First-principles data

Compound	Symmetry	Functional	Modulus of elasticity in shear [GPa]	Young's modulus [GPa]
LiHf₂N₃	Immm	DFT (r2SCAN)	139.6	340
Li₂PtZnGa₂	P-3m1	DFT (r2SCAN)	41	107
KOCN	R3m	DFT (r2SCAN)	3.3	9.3
α-BeH2	Ibam	DFT (r2SCAN)	26	60